DFT results

With SevenNet-l3i5 (machine-learned potential), we obtain for Ti3W3Al2(10-10) (R32) (t_film = 4.1 Å) a surface formation energy of 2.3 J m-2.
With PBEsol, we obtain for the (010) surface of Ca2AlTaO6 (P21/c) (5.4 Å film) a surface formation energy of 1.3 J m-2.
Calculations on NbCrTe5(010) (P21/m) (t_film = 7.6 Å) with PBEsol yield a surface formation energy of 0.7 J m-2.
Calculations on La2YNi(110) (P4mm) (t_film = 4.9 Å) with HSE06 (remark: doubtful: it includes the strain energy of another functional's geometry) yield a surface formation energy of 0.7 J m-2.
With r²SCAN+rVV10, we obtain for the (100) surface of WCo2Ni (I4/mmm) (3.6 Å film) a surface formation energy of 3.7 J m-2.
Calculations on Au2CuZn4(0001) (R-3m) (t_film = 6.8 Å) with PBEsol yield a surface formation energy of 1.0 J m-2.
Calculations on TiRh(001) (Cmcm) (t_film = 8.5 Å) with HSE06 (remark: doubtful: it includes the strain energy of another functional's geometry) yield a surface formation energy of 2.3 J m-2.
Calculations on Sr2CuO2ClI(100) (I4mm) (t_film = 9.9 Å) with BEEF-vdW (remark: doubtful: it includes the strain energy of another functional's geometry) yield a surface formation energy of 0.8 J m-2.